Compound; Space group; Theory; Density of states within about 0.4 eV of the Fermi level [states/eV per atom]; Spin polarisation near the Fermi level [%]; Largest spin moment on one atom [μB]
rubidium manganese chromium sulfide (RbMn3Cr2S8); C2/m; SOGGA11; 0.586; -27.79; 2.582